| Crystal | Space group | System | Functional | Remark | Result |
|---|---|---|---|---|---|
| Cs2BeGeTe4 | Fddd | bands: hse06, direction: fastest, kelvin: 300, field: 100, length: 50 | ensemble Monte Carlo (on r2SCAN's valleys corrected by HSE06) | still rising where the simulation ends | maximum drift velocity of electrons 0.34 10⁷ cm/s |
| MgGeSe3 | Pm | bands: hse06, direction: fastest, kelvin: 300, field: 100, length: 50 | ensemble Monte Carlo (on r2SCAN's valleys corrected by HSE06) | with couplings borrowed from higher states | maximum drift velocity of electrons 1.16 10⁷ cm/s; field at which electrons reach 90% of their maximum velocity 80 kV/cm; fall of the electrons' velocity between the field of its maximum and twice that field 14 %; drift velocity of electrons at 100 kV/cm 1.13 10⁷ cm/s; mean energy of electrons at 100 kV/cm 0.144 eV; mean velocity of electrons over their first 50 nm at 100 kV/cm 1.18 10⁷ cm/s |